C20H10N4Se2 in P-1 was studied in HSE06+D3(BJ), where its density of states within about 0.4 eV of the Fermi energy equals 0.056 states/eV per atom.

Within PET-MAD-S 1.6+D3(BJ) (machine-learned potential), AgCuGa2Te3Se in Pc is found to have an atomic volume of 27.2 Å^3/atom.

Within DFT (r2SCAN), Ge2Pd in Cmce (uniaxial strain ∥ [001]: +1.5%) is found to have a calculated band-gap energy of 0.00 eV.

K2SrZn2Se3S in P1 (P1 order with 44% unlike pairs) was studied in DFT (PBEsol) (remark: doubtful: it relaxed to a cell whose proportions differ from the given one's by over 8%), where its me* equals 0.23 mₑ.

F6LiNRb2 in Fm-3m was studied in DFT (PBEsol) (remark: without LO-TO splitting), where its highest phonon wavenumber at q = 0 (without LO–TO splitting) equals 479 cm-1.

Hf3O2Te2Zr in P3m1 was studied in hybrid DFT (HSE06), where its heat of formation equals -1.28 eV/atom.

C12H18Cd2Cl4N6S2 in P-1 was studied in r2SCAN+D3(BJ), where its GH equals 5.08 GPa, its E_VRH equals 13.53 GPa and its Poisson's ratio (Voigt–Reuss–Hill average) equals 0.333.

Mo4NbTa3 in P4/mmm was studied in DFT (PBEsol), where its heat of formation equals -0.17 eV/atom.